Simulation summary

monoclinic hafnium oxide, C atom occupying an O lattice site adjacent to a F atom occupying an O lattice site, charge 0, spin 1/2, on the O site with 4 Hf at a mean 2.20 Å and the O site with 3 Hf at a mean 2.08 Å, about C1 symmetry, nucleus: O with 4 Hf at 2.13 to 2.27 Å, 2.75 Å from the atom with the most spin by HSE (remark: this charge is never the stable one; the sign means little, as η is near 1) => ¹⁷O quadrupole coupling constant -0.66 MHz, asymmetry parameter η 0.92
CH2NH2* → CH2* + NH2* on Ni-terminated δ-Ni2Si(100) (b < a < c) by harmonic transition-state theory on rev-vdW-DF2 (remark: this method missed its lab check on barriers) => log10(kf/s⁻¹) at 200 °C 1.9, log10(kf/s⁻¹) at 300 °C 4.0, log10(kf/s⁻¹) at 400 °C 5.4, log10 of the reverse rate constant in s⁻¹ at 300 °C, per site at unit coverages 1.3
wurtzite Al0.67Sc0.33N with La on 4.17% of the cation sites, stress-free, one quasi-random Al30Sc16La2N48 cell by GGA-PBEsol (remark: not checked against measurements) => a lattice parameter 3.304 angstrom, lattice constant c 5.015 angstrom
SnF4 (001), reaction Sn* + F* + SiH4(g) → SnH* + SiH3F(g) at a top Sn atom (originally bonded to 6 F), A = 1.65 nm² per surface cell by rev-vdW-DF2//r2SCAN+rVV10 (remark: not checked against measurements; a state may be metastable) => reaction energy of the ligand's uptake -1.02 eV
SiO2 in the amorphous state, reaction Si-O + CH3OH → Si-OCH3 + H-O of one molecule with one Si-O bond, for one representative 1.63 Å Si–O bond, attacked Si coordinated by 4 O, leaving O by 2 Si, Si–O–Si angle 126° by PBE0-D3(BJ) on r2SCAN+rVV10 geometries (remark: barely checked against measurements; a learned potential made the glass; probably about 0.2 eV too low, to judge by coupled cluster on molecules; the highest of 2 saddles) => energy of the transition state with respect to the separated reactants (free molecule and glass) 1.38 eV, activation energy relative to the molecule's lowest-energy state next to the bond 1.18 eV
model 2 of the SiO2/Si(001) interface, Si dangling bond (backed by three Si, a centre of the Pb family) near the interface, in the silicon, 1.3 Å away from interface 2 by HSE (remark: one site in one model; one charge is only metastable; this method failed its lab check) => vertical charge transition level above the Si VBM (charge +1 → 0) 0.12 eV, relaxation energy after the vertical transition from charge +1 to 0 0.30 eV, configuration-coordinate difference ΔQ between the +1 and 0 charge states 2.6 amu^½ Å
beryllium- and germanium-codoped wurtzite AlN, with 16.7% and 16.7% of cation sites occupied, respectively, no applied stress, one SQS realization with cell contents Al32Be8Ge8N48 by DFT-LDA (remark: the same calculation in HSE06 missed its lab check) => theoretical band-gap energy (counting any defect levels) 3.0 eV
otherwise H-covered 4H-SiC(000-1), reaction C3H8(g) → CH(CH3)2* + H* (dissociative adsorption) at two neighbouring top atoms (bare C and bare C), 0.98 nm² cell by transition-state theory on r2SCAN+rVV10 (remark: this method missed its lab check on barriers; a lower path may exist; a spin crossing wasn't calculated) => log10 of the number of barrier crossings per second per free site from the gas at 1 Torr, 1100 °C 2.3, log10 of the number of barrier crossings per second per free site from the gas at 1 Torr, 1350 °C 2.5, log10 of the number of barrier crossings per second per free site from the gas at 1 Torr, 1600 °C 2.6
3-atom Pt cluster on the bare GaN(10-10) surface, lowest-lying isomer found, unreacted with the support by rev-vdW-DF2 (remark: the same calculation in r2SCAN+rVV10 missed its lab check) => Eb = [n E_adatom/slab − E_cluster/slab − (n − 1) E_slab]/n 0.48 eV, energy to remove one atom from the cluster as an isolated adatom 0.99 eV, formation energy per metal atom (reference: bulk metal) 1.39 eV
COCl2 → ClCO + Cl (gas phase) by ωB97M-V//ωB97X-D3(BJ) (remark: not checked against measurements) => dissociation energy at 0 K 3.30 eV
Si self-diffusion along the Σ5 (310)[001] symmetric tilt grain boundary in diamond-cubic Si, Q = 0 by HSE (remark: not checked against measurements; not relaxed in its magnetic state) => E_f(V_Si) 2.39 eV
β-gallium oxide, C atom occupying a Ga lattice site, Ga_tet site, net charge +1, C off-site in the optimized geometry by HSE => distance r(C–O) to the nearest O (counting atoms neighbouring C or its initial position) 1.29 angstrom, C–O stretching force constant for the nearest O among the neighbors of C and of its initial site 35.2 eV/Å², d(C–O) for the 2nd–3rd closest O neighboring C or its starting site 1.30 angstrom, C–O bond-stretching force constant k (2nd–3rd closest O among the neighbours of C and of its original site) 29.1 eV/Å², d(C–O) for the 4th closest O atom among the neighbours of C and of its initial site 2.60 angstrom, radial force constant for the 4th shortest C–O contact (counting O atoms neighbouring C or its unrelaxed site) -1.6 eV/Å²